triclinic C12H15NO4 (space group #2)
functional: r2SCAN+rVV10
single-crystal elastic constant C11: 17.5 GPa
single-crystal elastic constant C12: 3.7 GPa
single-crystal elastic constant C13: 4.7 GPa
single-crystal elastic constant C22: 25.9 GPa
single-crystal elastic constant C23: 8.8 GPa
single-crystal elastic constant C33: 26.7 GPa

tetragonal Pd6PtBi (space group #123)
functional: r2SCAN
remark: metallic, and in good metals electrons carry most of the heat
Pugh's ratio B/G: 4.80
longitudinal sound velocity: 4.03 km s⁻¹
transverse acoustic velocity: 1.63 km s⁻¹
average sound velocity: 1.84 km s⁻¹
Debye temperature: 218 K
minimum phonon thermal conductivity: 0.64 W/(m·K)

orthorhombic La6PtIn3 (space group #58)
functional: r2SCAN
n(La 5d) per atom summed over filled states: 2.1
La 5d-band center vs. EF (occupied states): -1.59 eV
n(La 4f) per atom summed over filled states: 0.2
La 4f-band center vs. EF (occupied states): -1.23 eV
n(Pt 5d) per atom summed over filled states: 8.8
Pt 5d-band center vs. EF (occupied states): -3.67 eV

monoclinic Na2AmS3 (space group #12)
functional: r2SCAN
average Bader charge of Na: 0.86 e
average Bader charge of Am: 1.80 e
average Bader charge of S: -1.18 e

beta-oxalic acid (C2H2O4)
functional: r2SCAN+rVV10
DOS effective mass md* of the conduction band: 5.9 m_e
effective density of states at the conduction band edge at 300 K: 3.6e+20 cm^-3
splitting between the lowest and second-lowest conduction bands: 0.00 eV
mh*: 1.8 m_e
mdh*: 3.8 m_e
hole effective density of states (Nv) at 300 K: 1.8e+20 cm^-3

triclinic C4H12BKO12Sr (space group #1)
functional: r2SCAN+rVV10
n(C 2p) per atom summed over filled states: 2.2
mean energy of the filled carbon 2p states measured from the valence band edge: -5.66 eV
n(O 2p) per atom summed over filled states: 4.9
mean energy of the filled oxygen 2p states measured from the valence band edge: -3.40 eV

La5YAg4 (space group P4/mmm)
functional: r2SCAN
dNN(La–Ag): 3.27 Å
dNN(La–Y): 3.68 Å

monoclinic TlEu(SO4)2 (space group #13)
functional: r2SCAN
computed bandgap energy: 0.57 eV

Fe7Ni2 (space group P-3m1)
functional: r2SCAN
dNN(Fe–Ni): 2.45 Å
Fe–Fe nearest-neighbor distance: 2.47 Å

monoclinic Ag2AlF6 (space group #14)
functional: r2SCAN
computed band gap Eg of the nonmetallic spin channel: 3.75 eV

orthorhombic AuScSnSe3 (space group #62)
functional: r2SCAN+rVV10
main component Vzz of the EFG tensor at Sc: -2.87 ×10²¹ V/m²
(Vxx − Vyy)/Vzz at the Sc site: 0.54
absolute value of the nuclear quadrupole coupling constant of scandium: 15.3 MHz
highest ν_NQR(Sc): 3.17 MHz
main component Vzz of the EFG tensor at Sn: 14.3 ×10²¹ V/m²
(Vxx − Vyy)/Vzz at the Sn site: 0.75

tetragonal Ba2Zn3Al4Si (space group #115)
functional: r2SCAN
N(EF): 0.32 per eV per atom